First-principles data

Formula & Symmetry & Case & Functional & Remark & Three-axis-averaged transverse orbital Δρ/ρ(0) at Bℓ = 100 T nm (ℓ the mean free path) [%] & Three-axis-averaged transverse orbital Δρ/ρ(0) at Bℓ = 1000 T nm (ℓ the mean free path) [%] & Orbital Δρ∥/ρ0 averaged over three axes at Bℓ = 100 T·nm [%] & Orbital Δρ∥/ρ0 averaged over three axes at Bℓ = 1000 T·nm [%] \\
\hline
Sc2Au2Sn & P4/mbm & r2SCAN structure & r2SCAN + Boltzmann transport with a constant mean free path & not checked against measurements & 1.2 & 41 & 0.67 & 13 \\
Ca2MgPt2 & Immm & relaxed using the r2SCAN functional, a the shortest axis and c the longest & HSE06 + Boltzmann transport with a constant mean free path & not checked against measurements & 1.0 & 29 & 0.48 & 10 \\
SrHg2In2 & I4/mmm & r2SCAN structure & r2SCAN + Boltzmann transport with a constant mean free path & not checked against measurements & 2.2 & 55 & 0.77 & 13 \\
As7Re3 & Im-3m & r2SCAN-optimized geometry & r2SCAN + SOC + Boltzmann transport with a constant mean free path & not checked against measurements & 4.8 & 150 & 2.4 & 30 \\
NiP & Pbca & after r2SCAN structural relaxation, unit cell with a < c < b & HSE06 + Boltzmann transport with a constant mean free path & not checked against measurements & 1.3 & 62 & 0.33 & 7.5 \\
CdPPd5 & P4/mmm & r2SCAN-optimized geometry & LAK + Boltzmann transport with a constant mean free path & not checked against measurements & 1.3 & 39 & 0.51 & 12 \\
InPtSc & P-62m & r2SCAN-optimized geometry & r2SCAN + SOC + Boltzmann transport with a constant mean free path & not checked against measurements & 0.82 & 21 & 0.33 & 7.7 \\
CsCl-type LaZn & Pm-3m & r2SCAN-optimized geometry & r2SCAN + SOC + Boltzmann transport with a constant mean free path & not checked against measurements; the lattice has imaginary phonons at 295 K in one or more functionals & 0.50 & 14 & 0.14 & 2.7 \\
LaCoAl4 & Pmma & r2SCAN structure, axes b < c < a & LAK + Boltzmann transport with a constant mean free path & not checked against measurements & 4.2 & 95 & 1.0 & 8.9 \\
BaMg2Sn2 & P4/nmm & r2SCAN-optimized geometry & r2SCAN + SOC + Boltzmann transport with a constant mean free path & not checked against measurements & 3.0 & 120 & 0.35 & 4.5 \\
BaCu8As4 & I4/m & r2SCAN structure & r2SCAN + Boltzmann transport with a constant mean free path & not checked against measurements & 2.4 & 53 & 1.3 & 23 \\
Hf2Ni & I4/mcm & r2SCAN structure & HSE06 + Boltzmann transport with a constant mean free path & not checked against measurements & 3.8 & 110 & 1.9 & 34 \\